Q: What does r2SCAN molecular dynamics give for the recoil ejection of Br from the surface of hydroxylated monoclinic HfO2(001), with 7.6 bridging OH per nm², then modified (OH replaced by Br: 0.9 per nm²) (5.766 eV Br recoil perpendicular to and away from the surface, outermost site, 1 Br–Hf surface bond, cell area 1.06 nm², 0 K, one run)?
A: The gain in potential energy (at 14.8 fs) is 0.42 eV, the gain in potential energy (at 28.3 fs) is 1.00 eV, the gain in potential energy (at 43.3 fs) is 1.60 eV, the gain in potential energy (at 59.8 fs) is 2.13 eV and the gain in potential energy (at 77.8 fs) is 2.58 eV.

Task: estimate the r2SCAN molecular dynamics result for the recoil ejection of SiCl(OH) from the surface of α-quartz SiO2(0001) with 9.7 geminal silanols per nm², then modified (OH replaced by Cl: 0.7 per nm²) (kick along the outward normal to the group SiCl(OH) as a whole, which has 2 Si-O bonds to the surface and whose Si lies 1.60 Å below the highest atom, 1.44 nm² cell at 0 K, one trajectory after a recoil of 21.83 eV).
Answer: gain in potential energy (at 91.42 fs) 16.21 eV

Q: What does r2SCAN molecular dynamics give for one impact of a neutral 25 eV Ne atom on clean W(110) (incident perpendicular to a 0 K slab, targeted 0.1 Å from the uppermost W atom, undeflected path passing 0.10 Å from a top W atom and 1.48 Å from one 2.1 Å below the top, depths positive below and negative above the uppermost host atom) (remark: one trajectory, not a mean)?
A: The gain in potential energy (at 27.3 fs) is 0.95 eV, the gain in potential energy (at 32.4 fs) is 1.09 eV, the gain in potential energy (at 37.4 fs) is 1.96 eV, the gain in potential energy (at 81.2 fs) is 4.34 eV and the gain in potential energy (at 123.2 fs) is 5.10 eV.

Task: estimate the r2SCAN molecular dynamics result for the recoil ejection of AlF from the surface of fluorinated α-Al2O3(0001), with 15.3 bridging F per nm², then modified (O replaced by 2 F: 0.7 per nm²) (kick along the outward normal to the group AlF as a whole, which has 3 Al-F bonds to the surface and whose Al lies 1.63 Å below the highest atom, 1.37 nm² cell at 0 K, one trajectory after a recoil of 17.78 eV).
Answer: gain in potential energy (at 77.67 fs) 14.82 eV and gain in potential energy (at 104.21 fs) 13.84 eV

Q: What does r2SCAN molecular dynamics give for the recoil ejection of SiF from the surface of reconstructed a-Si3N4 surface with NH2 and NH groups, further modified with 0.9 HF per nm² (SiF launched as a whole with 17.08 eV along the outward normal, its Si having 3 bonds to surface N and lying 2.60 Å below the outermost atom, 1.16 nm² surface cell, T = 0 K, single trajectory) (remark: a learned potential made the glass)?
A: The gain in potential energy (at 6.48 fs) is 2.29 eV, the gain in potential energy (at 13.16 fs) is 5.19 eV, the gain in potential energy (at 21.65 fs) is 7.72 eV, the gain in potential energy (at 33.05 fs) is 8.70 eV, the gain in potential energy (at 49.48 fs) is 9.01 eV and the gain in potential energy (at 67.75 fs) is 10.07 eV.

Q: What does r2SCAN molecular dynamics give for one impact of a neutral 25 eV Ar atom on H/Si(111) at 1 ML on top Si sites with 5.2 H atoms per nm² swapped for Cl (normal incidence at 0 K, aimed 0.1 Å off the highest Si, the path missing an H 1.5 Å above the top by 0.10 Å and a top-level Si by 0.10 Å, z measured downward from the host's highest atom, negative above it) (remark: one trajectory, not a mean)?
A: The gain in potential energy (at 35.1 fs) is 8.90 eV, the gain in potential energy (at 46.5 fs) is 10.07 eV, the gain in potential energy (at 110 fs) is 15.12 eV, the gain in potential energy (at 193.6 fs) is 13.67 eV, the gain in potential energy (at 268.4 fs) is 11.42 eV and the gain in potential energy (at 308 fs) is 11.53 eV.

Q: What does r2SCAN molecular dynamics give for one impact of a neutral 25 eV Ne atom on Si0.5Ge0.5(100)-(2×1), with one Cl on each dimer atom (incident along the normal, aimed at a point 0.1 Å from the highest Si atom, on a line that passes 0.64 Å from Cl 1.9 Å above the top and 0.10 Å from Si at the top, slab at 0 K, depths below the host's highest atom, negative above it) (remark: one trajectory, not a mean)?
A: The gain in potential energy (at 29.4 fs) is 2.07 eV, the gain in potential energy (at 38.6 fs) is 6.75 eV, the gain in potential energy (at 64.1 fs) is 7.93 eV, the gain in potential energy (at 87.1 fs) is 9.90 eV, the gain in potential energy (at 99 fs) is 9.78 eV and the gain in potential energy (at 122.6 fs) is 15.44 eV.